Relaxed structures from a DFT study of these cases:
- C on N's site with added H near the interface of Al2O3 on GaN(0001)
- C on N's site near the interface of Al2O3 on GaN(0001)

They can include metastable forms and reference structures, such as a clean host or a free molecule. Learned potentials proposed many of the starting structures, and made any amorphous part.

A periodic cell (Al52CGa75H4N74O79, net moment 1 μB), relaxed in HSE06:
285
Lattice="11.4785 0 0 -0.4415 11.47 0 -0.3313 -0.3754 23.6772" pbc="T T T"
N 7.863 5.498 0.041
N 0.795 10.089 0.037
N 8.743 2.457 0.116
N 2.528 4.005 0.075
N 10.956 4.785 0.124
N 6.542 0.174 0.236
N 0.338 1.688 0.194
N 4.75 6.267 0.169
N 6.964 8.556 0.152
N 3.907 9.367 0.186
N 1.686 7.064 0.253
N 10.046 7.833 0.29
N 9.157 10.89 0.281
Ga 5.162 1.484 0.674
Ga 2.16 2.195 0.701
Ga 7.357 3.739 0.675
Ga 4.313 4.47 0.747
Ga 2.547 10.629 0.74
Ga 10.478 3.009 0.772
Ga 1.227 5.243 0.798
Ga 9.579 6.004 0.8
Ga 6.558 6.752 0.77
Ga 3.483 7.576 0.817
Ga 0.344 8.358 0.832
Ga 5.671 9.83 0.826
Ga 10.967 11.338 0.798
Ga 8.303 0.731 0.853
Ga 8.687 9.085 0.883
N 5.188 1.444 2.664
N 2.115 2.202 2.67
N 10.505 2.972 2.721
N 7.399 3.73 2.675
N 4.311 4.491 2.708
N 1.231 5.263 2.739
N 9.615 6.016 2.749
N 6.536 6.789 2.729
N 2.543 10.625 2.704
N 10.957 11.375 2.74
N 8.293 0.693 2.779
N 3.442 7.566 2.752
N 0.357 8.332 2.765
N 8.727 9.093 2.805
N 5.654 9.857 2.761
Ga 3.435 0.938 3.342
Ga 5.643 3.218 3.332
Ga 6.512 0.188 3.367
Ga 0.357 1.698 3.359
Ga 8.729 2.486 3.37
Ga 2.553 3.976 3.354
Ga 10.943 4.75 3.381
Ga 7.844 5.501 3.359
Ga 4.768 6.273 3.351
Ga 1.677 7.045 3.386
Ga 10.061 7.804 3.387
Ga 6.961 8.57 3.404
Ga 3.873 9.362 3.365
Ga 0.8 10.114 3.399
Ga 9.184 10.884 3.4
N 6.523 0.184 5.316
N 3.428 0.936 5.302
N 0.352 1.69 5.317
N 8.742 2.469 5.326
N 5.645 3.226 5.293
N 2.547 3.979 5.309
N 10.941 4.745 5.331
N 7.853 5.516 5.312
N 4.768 6.287 5.301
N 1.671 7.04 5.33
N 10.067 7.805 5.336
N 6.973 8.587 5.347
N 3.874 9.363 5.313
N 0.79 10.104 5.342
N 9.191 10.879 5.348
Ga 5.19 1.449 5.947
Ga 4.316 4.502 5.924
Ga 6.534 6.795 5.949
Ga 3.444 7.57 5.931
Ga -0.08 -0.088 5.993
Ga 8.294 0.68 5.96
Ga 2.108 2.201 5.972
Ga 10.512 2.96 5.975
Ga 7.409 3.738 5.951
Ga 1.227 5.253 5.967
Ga 9.615 6.023 5.965
Ga 0.352 8.316 5.977
Ga 8.754 9.088 5.976
Ga 5.641 9.871 5.955
Ga 2.55 10.628 5.972
N 8.3 0.667 7.913
N 5.177 1.455 7.895
N 2.099 2.201 7.935
N 10.519 2.944 7.935
N 7.413 3.741 7.901
N 4.31 4.519 7.87
N 1.212 5.243 7.92
N 9.611 6.021 7.918
N 6.547 6.816 7.895
N 3.45 7.584 7.865
N 0.357 8.306 7.926
N 8.778 9.085 7.929
N 5.645 9.886 7.901
N 2.538 10.628 7.923
N -0.064 -0.104 7.953
Ga 8.736 2.453 8.535
Ga 5.63 3.242 8.501
Ga 2.562 3.986 8.537
Ga 4.769 6.311 8.486
Ga 1.706 7.036 8.546
Ga 6.987 8.618 8.512
Ga 3.876 9.366 8.53
Ga 6.516 0.207 8.55
Ga 3.424 0.933 8.579
Ga 0.352 1.665 8.625
Ga 10.908 4.742 8.566
Ga 7.845 5.53 8.555
Ga 10.086 7.783 8.589
Ga 0.801 10.066 8.611
Ga 9.202 10.877 8.576
N 5.614 3.276 10.428
N 4.782 6.343 10.414
N 7.001 8.677 10.447
N 6.495 0.272 10.498
N 3.393 0.943 10.536
N 8.725 2.456 10.471
N 2.578 3.996 10.506
N 10.832 4.714 10.545
N 7.805 5.539 10.52
C 1.735 7.025 10.536
N 3.892 9.428 10.472
N 9.226 10.886 10.526
N 0.342 1.631 10.627
N 10.084 7.747 10.554
N 0.817 10.003 10.587
Ga 7.379 3.724 11.046
Ga 1.15 5.21 11.014
Ga 10.455 2.912 11.145
Ga 4.358 4.582 11.07
Ga 6.516 6.885 11.074
Ga 3.513 7.66 11.097
Ga 8.779 9.114 11.099
Ga 5.656 9.95 11.063
Ga 8.283 0.68 11.166
Ga 5.145 1.538 11.161
Ga 2.115 2.224 11.206
Ga 2.553 10.628 11.208
Ga 9.524 6.011 11.275
Ga 0.317 8.252 11.347
Ga -0.506 11.27 11.301
H 8.336 0.635 12.706
O 1.052 5.006 12.849
O 6.615 7.401 12.837
O 4.794 1.942 12.934
O 7.304 3.377 12.87
O 4.75 4.786 12.922
O 3.937 7.547 12.892
O 9.095 8.97 12.928
O 5.363 10.016 12.882
O 1.829 2.449 13.047
O 10.376 2.989 13.084
O 9.046 6.137 13.142
O -0.23 10.701 13.093
O 2.57 10.842 13.098
O 0.212 7.855 13.225
Al 5.589 3.31 13.744
Al 8.167 7.68 13.674
Al 0.49 3.566 13.796
Al 5.332 8.402 13.811
Al 8.703 2.905 13.89
Al 4.044 6.104 13.906
Al 4.181 10.894 13.936
Al 0.828 6.357 13.954
Al 10.576 9.217 14.098
Al 1.137 11.149 14.318
Al 2.831 2.402 14.532
O 2.438 6.205 14.74
O 8.64 1.332 14.753
O -0.301 5.23 14.848
Al 9.336 5.737 14.927
O 6.98 8.626 14.859
O 5.515 0.486 15.014
O 4.119 3.573 15.006
O 4.278 9.431 14.977
O 5.095 6.869 15.066
O 9.628 7.629 15.116
O 0.404 0.795 15.166
O 3.023 0.754 15.234
O 6.651 2.982 15.221
O 8.962 4.022 15.184
O 9.444 10.258 15.226
O 0.705 9.644 15.251
Al 10.135 0.516 15.369
O 1.348 3.145 15.359
Al 7.011 1.178 15.59
O 7.53 5.947 15.679
Al 7.967 9.645 15.948
Al 6.506 7.329 16.131
Al 7.457 4.223 16.294
Al 4.487 0.846 16.504
Al 2.433 6.497 16.492
Al 0.622 1.978 16.638
Al -0.154 5.076 16.644
O 7.247 11.096 16.551
Al 4.34 3.956 16.731
Al 4.077 9.164 16.662
O 10.322 1.46 16.835
O 2.593 8.222 16.834
O 0.757 6.513 16.876
Al 0.974 9.086 16.895
O 9.734 5.829 16.973
Al 9.609 7.611 17.033
O 7.966 8.285 17.094
O 6.143 1.439 17.205
O 3.81 2.367 17.302
O 5.917 4.513 17.376
O 3.227 5.218 17.408
O 5.329 8.06 17.356
O 10.765 8.895 17.445
O 0.002 3.565 17.515
O 3.974 10.756 17.463
O 8.504 3.823 17.777
Al 9.553 2.459 18.03
Al 7.141 0.364 18.072
O 1.49 1.391 18.122
O 1.548 9.849 18.477
Al 9.061 5.357 18.704
O 8.492 1.18 18.752
Al 3.313 2.329 18.996
O 9.693 7.219 19.011
Al 5.066 7.683 19.069
Al 10.27 9.307 19.125
Al 1.527 -0.022 19.206
Al 5.89 4.641 19.202
O 5.903 10.796 19.25
O -0.636 11.022 19.319
Al 0.309 3.467 19.384
O 2.137 3.679 19.358
Al 2.924 5.326 19.373
O 4.645 6.014 19.418
O 3.739 8.815 19.427
O 8.68 10.122 19.369
Al 4.085 10.653 19.359
O 10.554 2.201 19.503
O 10.707 4.961 19.454
O 1.666 6.646 19.458
O 3.387 0.603 19.6
Al 9.856 0.503 19.683
O 4.813 3.277 19.683
O 7.534 5.204 19.711
Al 1.936 8.448 19.656
Al -0.203 6.667 19.822
O 6.489 8.103 19.945
Al 7.108 9.692 19.872
O 0.109 8.501 20.087
O 1.579 -0.282 21.138
O 0.535 3.626 21.31
O 3.046 5.139 21.302
O 3.972 10.623 21.322
O 9.315 0.632 21.414
O 6.734 2.1 21.354
O 3.402 2.285 21.545
O 5.804 4.779 21.537
O 2.035 8.652 21.473
Al 5.242 2.948 21.566
O 8.962 3.859 21.588
O 10.777 6.317 21.56
O 7.238 9.759 21.64
Al 3.161 0.456 21.676
Al 7.601 5.131 21.657
O 8.017 6.922 21.729
O 4.826 7.644 21.746
O 10.025 9.263 21.744
Al 0.474 9.594 21.768
Al 8.346 2.137 21.908
Al 2.235 3.646 21.861
Al 10.607 4.519 21.918
Al 6.629 8.07 21.892
Al 4.476 5.898 21.985
Al 3.66 9.006 22.008
Al 9.625 7.526 22.143
Al 8.763 10.477 22.14
H 6.248 -0.232 22.894
H -0.016 1.292 22.853
H 1.351 6.716 22.913
N 3.094 0.514 23.651
N 5.261 2.867 23.653

A periodic cell (Al52CGa75H4N74O79, charge -1), relaxed in HSE06:
285
Lattice="11.4785 0 0 -0.4415 11.47 0 -0.3313 -0.3754 23.6772" pbc="T T T"
N 7.863 5.499 0.039
N 0.793 10.091 0.033
N 8.743 2.458 0.112
N 2.527 4.006 0.076
N 10.956 4.787 0.117
N 6.963 8.557 0.149
N 6.54 0.176 0.233
N 0.338 1.69 0.191
N 4.749 6.268 0.166
N 1.685 7.065 0.25
N 3.907 9.368 0.183
N 10.046 7.835 0.286
N 9.155 10.891 0.277
Ga 5.16 1.486 0.676
Ga 2.159 2.196 0.703
Ga 7.356 3.74 0.675
Ga 4.312 4.472 0.75
Ga 2.546 10.63 0.74
Ga 10.478 3.012 0.77
Ga 1.225 5.245 0.798
Ga 9.579 6.005 0.798
Ga 6.557 6.753 0.77
Ga 3.482 7.577 0.816
Ga 0.343 8.36 0.831
Ga 5.67 9.831 0.826
Ga 10.966 11.34 0.796
Ga 8.302 0.733 0.852
Ga 8.686 9.086 0.882
N 5.186 1.447 2.662
N 2.114 2.205 2.669
N 10.504 2.977 2.717
N 7.397 3.733 2.672
N 4.309 4.494 2.707
N 1.23 5.266 2.735
N 9.614 6.019 2.744
N 6.533 6.792 2.726
N 3.44 7.568 2.748
N 2.542 10.628 2.7
N 10.955 11.379 2.735
N 8.29 0.696 2.775
N 0.355 8.336 2.761
N 8.724 9.096 2.801
N 5.651 9.86 2.758
Ga 3.433 0.94 3.345
Ga 5.641 3.221 3.336
Ga 6.509 0.19 3.37
Ga 0.355 1.702 3.361
Ga 8.729 2.49 3.372
Ga 2.551 3.981 3.36
Ga 10.943 4.755 3.386
Ga 7.843 5.504 3.362
Ga 4.765 6.277 3.357
Ga 1.675 7.048 3.391
Ga 10.06 7.807 3.389
Ga 6.958 8.573 3.406
Ga 3.87 9.362 3.37
Ga 0.798 10.117 3.4
Ga 9.182 10.887 3.4
N 6.519 0.187 5.314
N 3.426 0.939 5.3
N 0.349 1.698 5.313
N 8.742 2.475 5.324
N 5.644 3.229 5.292
N 2.544 3.985 5.309
N 10.943 4.753 5.33
N 7.852 5.521 5.309
N 4.764 6.291 5.302
N 1.667 7.046 5.327
N 10.062 7.811 5.33
N 6.968 8.592 5.343
N 3.869 9.363 5.312
N 0.787 10.112 5.336
N 9.187 10.885 5.342
Ga 4.314 4.506 5.933
Ga -0.084 -0.081 5.996
Ga 8.291 0.685 5.964
Ga 5.187 1.452 5.953
Ga 2.106 2.206 5.978
Ga 10.512 2.969 5.982
Ga 7.408 3.743 5.955
Ga 1.228 5.264 5.987
Ga 9.616 6.028 5.971
Ga 6.531 6.798 5.954
Ga 3.435 7.571 5.951
Ga 0.348 8.324 5.987
Ga 8.749 9.094 5.978
Ga 5.634 9.872 5.962
Ga 2.546 10.63 5.979
N -0.074 -0.088 7.945
N 8.294 0.677 7.912
N 5.175 1.457 7.895
N 2.099 2.201 7.933
N 10.519 2.957 7.936
N 7.413 3.747 7.899
N 4.312 4.519 7.872
N 1.219 5.254 7.929
N 9.614 6.026 7.915
N 6.547 6.819 7.891
N 3.44 7.581 7.875
N 0.344 8.323 7.916
N 8.766 9.097 7.921
N 5.636 9.888 7.902
N 2.536 10.63 7.921
Ga 8.739 2.462 8.539
Ga 5.632 3.245 8.508
Ga 4.767 6.314 8.499
Ga 6.981 8.622 8.517
Ga 3.864 9.358 8.547
Ga 6.512 0.208 8.555
Ga 3.421 0.931 8.587
Ga 0.35 1.675 8.63
Ga 2.563 3.988 8.553
Ga 10.921 4.757 8.585
Ga 7.85 5.536 8.561
Ga 1.682 7.061 8.619
Ga 10.078 7.797 8.591
Ga 0.79 10.08 8.618
Ga 9.196 10.885 8.578
N 5.632 3.266 10.432
N 4.819 6.326 10.416
N 6.992 8.68 10.447
N 6.493 0.263 10.499
N 3.402 0.923 10.54
N 8.734 2.463 10.473
N 2.605 3.947 10.51
N 7.827 5.538 10.519
N 10.046 7.775 10.541
N 3.879 9.398 10.482
N 9.214 10.9 10.526
N 0.34 1.648 10.625
N 10.869 4.73 10.554
C 1.709 7.033 10.582
N 0.791 10.056 10.576
Ga 7.391 3.731 11.049
Ga 1.236 5.231 11.018
Ga 10.468 2.937 11.137
Ga 4.368 4.574 11.064
Ga 6.529 6.88 11.071
Ga 3.482 7.589 11.093
Ga 8.773 9.121 11.092
Ga 5.637 9.935 11.055
Ga 8.28 0.686 11.164
Ga 5.146 1.531 11.159
Ga 2.124 2.208 11.204
Ga 0.355 8.228 11.243
Ga 2.54 10.605 11.201
Ga 9.553 6.028 11.258
Ga -0.509 11.286 11.29
H 8.322 0.661 12.705
O 6.628 7.393 12.838
O 4.809 1.936 12.937
O 7.312 3.384 12.877
O 4.749 4.778 12.927
O 1.063 4.977 12.859
O 3.96 7.538 12.893
O 9.084 8.989 12.929
O 5.377 10.01 12.881
O 1.83 2.419 13.058
O 10.38 2.982 13.088
O 9.051 6.138 13.134
O -0.237 10.732 13.099
O 2.575 10.847 13.103
O 0.19 7.868 13.217
Al 5.594 3.312 13.738
Al 8.179 7.682 13.665
Al 0.498 3.551 13.786
Al 5.338 8.388 13.798
Al 8.713 2.9 13.884
Al 4.039 6.101 13.905
Al 0.82 6.365 13.911
Al 4.19 10.877 13.923
Al 10.592 9.224 14.05
Al 1.14 11.162 14.307
Al 2.829 2.405 14.54
O 2.425 6.215 14.736
O 8.643 1.331 14.761
O -0.308 5.254 14.847
Al 9.335 5.734 14.908
O 6.978 8.617 14.862
O 5.512 0.473 15.013
O 4.117 3.573 15.011
O 4.28 9.419 14.972
O 5.092 6.851 15.077
O 9.607 7.616 15.119
O 0.406 0.803 15.171
O 6.646 2.977 15.227
O 8.966 4.017 15.185
O 9.454 10.247 15.225
O 3.016 0.766 15.254
O 0.721 9.665 15.251
Al 10.14 0.505 15.365
O 1.341 3.154 15.37
Al 7.008 1.172 15.584
O 7.53 5.935 15.692
Al 7.973 9.635 15.939
Al 6.505 7.32 16.125
Al 7.461 4.215 16.295
Al 4.483 0.84 16.497
Al 2.422 6.486 16.488
O 7.25 11.086 16.546
Al 0.618 1.97 16.636
Al -0.163 5.06 16.632
Al 4.346 3.954 16.731
Al 4.073 9.152 16.652
O 10.323 1.431 16.847
O 2.584 8.215 16.838
O 0.765 6.465 16.932
Al 0.981 9.109 16.889
O 9.733 5.824 16.991
Al 9.609 7.605 17.016
O 7.969 8.286 17.101
O 6.141 1.427 17.202
O 3.816 2.366 17.307
O 5.921 4.504 17.384
O 3.239 5.219 17.411
O 5.328 8.056 17.356
O 10.776 8.88 17.442
O -0.031 3.548 17.518
O 3.97 10.746 17.458
O 8.504 3.813 17.782
Al 9.563 2.455 18.027
Al 7.146 0.356 18.063
O 1.489 1.396 18.131
O 1.554 9.855 18.48
Al 9.063 5.353 18.703
O 8.491 1.176 18.751
Al 3.309 2.327 18.992
O 9.698 7.226 19.025
Al 5.066 7.68 19.066
Al 10.266 9.288 19.12
Al 1.522 -0.022 19.209
Al 5.892 4.638 19.203
O 5.903 10.791 19.244
Al 4.083 10.651 19.349
O -0.638 11.01 19.315
Al 0.306 3.46 19.384
O 2.133 3.681 19.352
Al 2.926 5.324 19.366
O 4.647 6.013 19.424
O 3.741 8.812 19.43
O 8.68 10.116 19.368
O 10.553 2.192 19.51
O 10.703 4.953 19.471
O 1.674 6.645 19.477
O 3.389 0.603 19.6
Al 9.854 0.494 19.677
O 4.81 3.276 19.689
O 7.535 5.203 19.712
Al 1.938 8.448 19.655
Al -0.196 6.664 19.819
O 6.488 8.098 19.945
Al 7.107 9.686 19.866
O 0.114 8.503 20.088
O 1.576 -0.279 21.137
O 0.538 3.618 21.312
O 3.048 5.133 21.302
O 3.974 10.624 21.32
O 9.312 0.628 21.41
O 6.733 2.1 21.354
O 3.4 2.284 21.545
O 5.806 4.778 21.538
O 2.037 8.657 21.473
Al 5.24 2.948 21.566
O 8.962 3.858 21.587
O 10.784 6.32 21.562
O 7.236 9.757 21.635
Al 3.161 0.455 21.674
Al 7.602 5.13 21.656
O 8.018 6.921 21.728
O 4.825 7.644 21.746
O 10.024 9.262 21.741
Al 0.473 9.594 21.764
Al 8.346 2.136 21.904
Al 2.236 3.644 21.864
Al 10.609 4.52 21.908
Al 6.628 8.069 21.891
Al 4.476 5.897 21.982
Al 3.662 9.008 22.007
Al 9.627 7.525 22.139
Al 8.76 10.475 22.137
H -0.015 1.296 22.849
H 6.245 -0.23 22.892
H 1.349 6.718 22.909
N 3.093 0.514 23.649
N 5.259 2.868 23.651

A periodic cell (Al52CGa75H4N74O79, charge +5), relaxed in HSE06:
285
Lattice="11.4785 0 0 -0.4415 11.47 0 -0.3313 -0.3754 23.6772" pbc="T T T"
N 2.538 4.003 0.031
N 7.884 5.506 0.044
N 0.808 10.092 0.049
N 8.761 2.471 0.111
N 6.985 8.563 0.149
N 6.56 0.182 0.224
N 0.351 1.699 0.184
N 10.972 4.79 0.174
N 4.77 6.276 0.195
N 3.928 9.365 0.212
N 1.704 7.069 0.261
N 10.07 7.842 0.267
N 9.181 10.91 0.252
Ga 5.183 1.489 0.653
Ga 2.174 2.203 0.669
Ga 7.373 3.75 0.666
Ga 4.322 4.47 0.717
Ga 2.565 10.635 0.729
Ga 8.319 0.74 0.827
Ga 10.491 3.006 0.776
Ga 1.262 5.248 0.788
Ga 9.587 6.027 0.798
Ga 6.58 6.764 0.766
Ga 3.498 7.579 0.825
Ga 0.359 8.361 0.825
Ga 8.709 9.105 0.849
Ga 5.698 9.841 0.813
Ga 10.981 11.353 0.778
N 5.205 1.466 2.649
N 2.125 2.225 2.653
N 10.515 2.994 2.726
N 7.411 3.757 2.669
N 4.323 4.507 2.69
N 1.249 5.288 2.747
N 9.623 6.045 2.747
N 6.553 6.81 2.73
N 2.557 10.647 2.7
N 10.965 11.404 2.731
N 8.305 0.715 2.762
N 3.452 7.58 2.776
N 0.369 8.351 2.779
N 8.739 9.119 2.784
N 5.672 9.877 2.752
Ga 6.525 0.208 3.326
Ga 3.452 0.965 3.295
Ga 0.37 1.725 3.327
Ga 8.734 2.508 3.335
Ga 5.656 3.239 3.296
Ga 2.574 3.994 3.313
Ga 10.949 4.779 3.339
Ga 7.858 5.523 3.341
Ga 4.79 6.283 3.315
Ga 10.06 7.83 3.349
Ga 3.895 9.388 3.322
Ga 1.688 7.066 3.372
Ga 6.975 8.592 3.373
Ga 0.809 10.148 3.356
Ga 9.191 10.908 3.361
N 6.528 0.212 5.29
N 3.444 0.974 5.273
N 0.358 1.744 5.315
N 8.74 2.506 5.306
N 5.655 3.264 5.275
N 2.566 4.014 5.291
N 10.941 4.795 5.313
N 7.872 5.553 5.313
N 4.792 6.308 5.292
N 10.056 7.843 5.319
N 6.976 8.616 5.336
N 3.893 9.396 5.291
N 0.791 10.163 5.329
N 9.191 10.912 5.334
N 1.677 7.077 5.402
Ga 3.505 7.609 5.843
Ga 11.385 -0.029 5.931
Ga 8.289 0.72 5.896
Ga 5.21 1.486 5.887
Ga 2.134 2.237 5.906
Ga 10.496 3.017 5.91
Ga 7.413 3.778 5.909
Ga 4.333 4.53 5.887
Ga 1.223 5.239 5.884
Ga 9.624 6.067 5.943
Ga 6.555 6.825 5.918
Ga 0.311 8.394 5.877
Ga 8.744 9.122 5.929
Ga 5.657 9.908 5.911
Ga 2.573 10.667 5.889
N 8.282 0.716 7.868
N 5.199 1.499 7.851
N 2.137 2.267 7.898
N 10.496 3.054 7.896
N 7.416 3.797 7.88
N 4.317 4.559 7.863
N 1.218 5.281 7.945
N 9.635 6.095 7.934
N 6.554 6.848 7.895
N 3.471 7.611 7.866
N 0.338 8.381 7.912
N 8.766 9.116 7.911
N 5.643 9.913 7.889
N 2.567 10.663 7.856
N -0.09 -0.017 7.955
Ga 1.685 7.09 8.007
Ga 0.358 1.815 8.442
Ga 5.645 3.278 8.45
Ga 4.793 6.327 8.449
Ga 6.512 0.241 8.491
Ga 3.459 0.965 8.47
Ga 8.724 2.497 8.463
Ga 2.591 4.041 8.513
Ga 7.868 5.57 8.52
Ga 6.979 8.646 8.479
Ga 3.879 9.401 8.469
Ga 0.829 10.157 8.456
Ga 9.136 10.909 8.469
Ga 10.909 4.82 8.568
Ga 10.072 7.854 8.585
N 3.46 0.921 10.431
N 8.695 2.475 10.406
N 5.622 3.3 10.397
N 4.804 6.334 10.409
N 6.948 8.689 10.442
N 3.825 9.4 10.446
N 0.812 10.243 10.443
N 6.476 0.28 10.467
N 0.353 1.867 10.488
N 2.615 4.024 10.532
N 7.876 5.566 10.511
N 9.165 10.914 10.478
N 10.859 4.813 10.601
N 10.075 7.859 10.599
Ga -0.127 0.084 10.674
Ga 2.198 2.167 11.05
Ga 7.386 3.757 11
Ga 5.649 9.991 11.046
Ga 5.163 1.561 11.077
Ga 10.355 2.98 11.119
Ga 4.4 4.58 11.086
Ga 6.597 6.866 11.058
Ga 8.243 0.735 11.155
Ga 3.911 7.733 11.216
Ga 8.636 9.177 11.187
Ga 2.56 10.673 11.171
Ga 1.099 4.769 11.313
Ga 9.554 6.089 11.339
Ga -0.164 8.981 11.425
C 1.282 6.731 12.454
H 8.229 0.578 12.687
O 7.278 3.349 12.805
O 6.589 7.287 12.843
O 2.033 1.837 12.877
O 4.736 1.99 12.883
O 4.754 4.752 12.937
O 5.332 9.874 12.857
O 10.251 2.639 12.991
O 0.974 4.152 13.017
O 3.799 7.436 12.98
O 8.979 8.921 12.99
O -0.022 9.735 13.051
O 2.609 10.667 13.06
O 9.194 6.145 13.187
O 0.874 7.245 13.358
Al 0.461 2.289 13.627
Al 5.643 3.33 13.732
Al 8.133 7.552 13.76
Al 8.622 2.865 13.902
Al 5.379 8.299 13.89
Al 4.065 5.985 14.002
Al 4.19 10.709 13.972
Al 3.345 1.943 14.116
O 0.142 0.616 14.265
Al 1.163 10.875 14.26
Al 10.392 9.178 14.417
Al 1.23 4.578 14.675
O 8.556 1.3 14.788
O 5.352 0.546 14.932
O 2.55 5.716 14.929
O 6.971 8.56 14.866
O 4.145 3.343 14.982
Al 9.531 5.726 15.017
O 4.371 9.348 15.031
O 8.995 4.038 15.101
O 5.114 6.809 15.077
O 2.908 0.544 15.195
Al 10.105 0.554 15.24
O 1.271 2.862 15.18
O 6.712 2.974 15.151
O 9.668 7.668 15.16
O -0.197 5.271 15.289
O 9.335 10.315 15.313
O 0.57 9.604 15.389
Al 6.902 1.15 15.568
O 7.565 5.973 15.585
Al 7.85 9.642 15.983
Al 7.496 4.248 16.23
Al 6.506 7.275 16.188
O 7.01 11.043 16.479
Al 4.389 0.796 16.565
O 10.59 1.592 16.583
Al 2.432 6.469 16.596
Al 4.311 3.859 16.732
O 2.64 8.189 16.704
Al 4.1 9.124 16.73
Al 0.824 2.163 16.817
O 9.621 5.915 17.026
Al 0.909 8.835 16.987
Al -0.188 5.309 17.11
O 0.753 6.799 17.113
O 7.882 8.289 17.12
O 6.062 1.453 17.164
Al 9.517 7.675 17.211
O 3.714 2.313 17.348
O 5.918 4.483 17.297
O 5.322 7.984 17.382
O 0.422 3.717 17.529
O 3.185 5.127 17.462
O 10.659 8.959 17.522
O 3.987 10.721 17.483
O 8.569 3.802 17.69
Al 9.564 2.387 17.85
Al 7.068 0.359 18.03
O 1.506 1.308 18.159
O 8.576 1.075 18.488
O 1.548 9.733 18.488
Al 9.02 5.353 18.727
Al 3.409 2.296 19.127
O 9.653 7.232 19.091
Al 5.094 7.651 19.116
Al 1.566 -0.109 19.218
Al 5.906 4.619 19.151
O 10.817 5.046 19.167
Al 10.276 9.337 19.237
O 10.553 2.243 19.321
O 5.913 10.823 19.264
Al 0.36 3.475 19.406
Al 2.968 5.289 19.444
O 4.68 5.974 19.399
O 3.762 8.785 19.42
O 8.682 10.154 19.389
Al 4.114 10.612 19.411
O -0.612 11.035 19.371
O 2.2 3.612 19.513
O 1.714 6.604 19.529
O 3.423 0.544 19.604
Al 9.864 0.515 19.632
O 4.887 3.25 19.665
O 7.529 5.167 19.682
Al 1.973 8.405 19.715
Al -0.177 6.686 19.843
O 6.52 8.119 19.948
Al 7.114 9.718 19.893
O 0.137 8.471 20.124
O 1.627 -0.325 21.142
O 6.767 2.092 21.329
O 0.488 3.646 21.282
O 3.091 5.131 21.33
O 4.009 10.588 21.341
O 9.328 0.672 21.355
O 3.444 2.257 21.496
O 10.739 6.25 21.515
O 2.064 8.622 21.515
Al 5.288 2.947 21.586
O 8.986 3.871 21.566
O 5.826 4.77 21.558
Al 3.196 0.425 21.686
Al 7.607 5.131 21.678
O 8.018 6.912 21.719
O 4.85 7.63 21.736
O 10.034 9.265 21.704
O 7.249 9.777 21.653
Al 2.244 3.627 21.792
Al 0.507 9.581 21.794
Al 8.365 2.149 21.908
Al 6.649 8.078 21.892
Al 10.602 4.503 22.009
Al 4.511 5.891 22.02
Al 3.688 8.983 22.042
Al 9.628 7.518 22.112
Al 8.784 10.505 22.105
H -0.015 1.304 22.843
H 6.266 -0.232 22.882
H 1.391 6.729 22.92
N 3.114 0.517 23.646
N 5.281 2.869 23.642
